Computed values

MgZn5O6 (space group C2/m)
functional: LDA
remark: doubtful: it includes the strain energy of another functional's geometry
formation energy: -2.0 eV/atom

Hf6NiGa2 (space group No. 189), Zr-on-Hf substitution (Zr_Hf) (14-fold site), x_Zr = 5.56%
functional: PBEsol
density of states within about 0.4 eV of the Fermi level: 0.962 states/eV per atom

TlInAs2P4Se12 (space group No. 1)
functional: r²SCAN
hole mass (harmonic mean over directions): 0.896 m_e
energy of mixing from TlAsP2Se6 and InAsP2Se6 in the P21 structure: 0.141 meV/atom

SrLa4 (space group No. 139), Eu-on-Sr substitution (Eu_Sr), 1/5 substitution
functional: HSE06
spin polarisation near the Fermi level: 23.82 %
net spin moment of the cell: 4.942 μB
largest spin moment on one atom: 7.462 μB

Y3Ru3Ga8 (space group No. 12)
functional: r²SCAN
lattice constant a: 13.17 Å
lattice constant b: 9.675 Å
lattice constant c: 4.166 Å

alpha-cristobalite GeO2, neutral Ge vacancy defect (Vac_Ge), 24-atom simulation cell, O-rich chemical potentials
functional: r²SCAN
formation energy: 6.4 eV

Ba3Pd3GaSi2Ge6 (space group No. 42)
functional: r²SCAN
formation energy: -0.6 eV/atom

HgZn5S5Se (space group No. 156), P-on-S substitution (P_S) (site 5 of 5), 1/20 substitution
functional: r²SCAN
substitution energy: 2.5 eV

La2ZrRh4Sb3 (space group No. 115), neutral Rh vacancy defect (Vac_Rh) (site 1 of 3), 30-site supercell
functional: PBEsol
density of states within about 0.4 eV of the Fermi level: 0.702 states/eV per atom

CuNb2O6, (100) film, about 11 Å thick (on the ordered crystal's own axes)
functional: HSE06
remark: not the ground state
ionization potential: 7.2 eV

Sr5N2Se2 (space group No. 12)
functional: SG4
volume: 26 Å³/atom

CaCr2HfO6 (space group No. 146), neutral O vacancy defect (Vac_O) (4-fold site), 40-site supercell
functional: HISS
calculated widest gap near the Fermi level: 3.449 eV
calculated gap between filled and empty levels: 3.449 eV
net spin moment of the cell: 0.000 μB
largest spin moment on one atom: 2.994 μB

Sr2NiGe (space group R3m)
functional: HSE06
density of states within about 0.4 eV of the Fermi level: 0.628 states/eV per atom

MgCdSTe (space group I212121), As substituting for S, 1 in 8
functional: SevenNet-0+D3(BJ) (machine-learned potential)
substitution energy: 2.1 eV

Hf2Si (space group I4/mcm), Cu substituting for Hf, 1 in 16
functional: PBEsol
density of states within about 0.4 eV of the Fermi level: 0.594 states/eV per atom

ScAu4 (space group No. 87)
functional: optB86b-vdW
density of states within about 0.2 eV of the Fermi level: 0.289 states/eV per atom

Cs3KV4N8 (space group P-4m2)
functional: HSE06
calculated band gap: 1.3 eV

Al3B3P4As2 (space group No. 8), neutral As vacancy defect (Vac_As) (4-fold site), vs. pure elements, 48 atoms/cell
functional: SevenNet-l3i5 (machine-learned potential)
formation energy: 0.7 eV

TiMn2Sb(110) (space group No. 225), 4.2 Å slab
functional: vdW-DF2
remark: doubtful
density of states within about 0.2 eV of the Fermi level: 0.774 states/eV per atom
spin polarisation near the Fermi level: -5.77 %
largest spin moment on one atom: 2.048 μB

ordered WS1.5Se0.5 (space group No. 44), neutral Se vacancy defect (Vac_Se), vs. pure elements, 24 atoms/cell
functional: rVV10
formation energy: 2.6 eV

Ag3NbS4 (space group P-43m), Cd substituting for Ag, 1 in 12
functional: r²SCAN
substitution energy: 0.4 eV

Co3PdNi(001) (space group No. 63), 8.1 Å slab
functional: EAM (force field)
surface energy: 1.7 J/m2

BaNi2Ga2 (space group No. 139)
functional: MS0
remark: doubtful: it includes the strain energy of another functional's geometry
formation energy: -0.2 eV/atom

NbRu2Al (space group Fm-3m), Pb substituting for Nb, 1 in 8
functional: HSE06
density of states within about 0.4 eV of the Fermi level: 0.216 states/eV per atom